At the hybrid DFT (HSE06) level, Li4NiGeO6 [C2] shows a calculated Eg of 3.19 eV. According to DFT (r2SCAN), MnYSe₃ [Pnma, No. 62] has a mean net atomic charge of Y from Bader analysis of 1.96 e, a mean net atomic charge of Mn from Bader analysis of 1.17 e and a mean net atomic charge of Se from Bader analysis of -1.04 e. At the r2SCAN+rVV10 level, Tl₄PoCl₂ [I4̄2d, No. 122] shows a Tl–Cl nearest-neighbor distance of 3.14 angstrom and a Tl–Po nearest-neighbor distance of 3.30 angstrom. At the DFT (r2SCAN) level, AlNiBa [P2₁3, No. 198] (remark: metallic, and in good metals electrons carry most of the heat) shows a K/G of 4.15, a vl of 3.54 km s⁻¹, a transverse sound velocity of 1.51 km s⁻¹, an average sound velocity of 1.71 km s⁻¹, a ΘD of 173 K and a minimum phonon thermal conductivity of 0.42 W/m-K.